Calculated properties

- GeBr2F10 (P21/c), (001) surface, ending in half a plane of F over half a plane of F, Br, F, F, half a plane of F, F, Ge, F, half a plane of F and F, from the bulk band edges: r2SCAN+rVV10 electron affinity 5.1 eV
- ordered Ca$_3$Sb$_{1.5}$P$_{0.5}$ (10-1) (No. 14), Ca termination above Ca and Ca, from the bulk band edges: HSE06 hybrid DFT electron affinity 2.2 eV